Calculated properties

Calculations on Li3NpGe2Se6 (C2/m) with r2SCAN yield a net magnetization of 0.0 μB/atom.
With r2SCAN, we obtain for Ag8Au3 (C2/m) an absorption cross section per particle volume (C<sub>abs</sub>/V) for a small sphere immersed in water, 400 to 700 nm of 47 μm²/μm³ and an absorption cross section per particle volume (C<sub>abs</sub>/V) for a small sphere immersed in water, 700 to 1350 nm of 0.69 μm²/μm³.